formula & system & theory & remark & N↑ − N↓ summed over all B atoms [electrons] & N↑ − N↓ summed over all H atoms [electrons] & N↑ − N↓ summed over all Mg atoms [electrons] & N↑ − N↓ summed over all N atoms [electrons] \\
\hline
c-boron nitride & interstitial hydrogen paired with magnesium on the boron site, charge +1, spin 1/2, about Cs symmetry & r2SCAN on HSE06 geometries & probably depends on the cell's size & -0.02 & 0.00 & 0.02 & 1.00 \\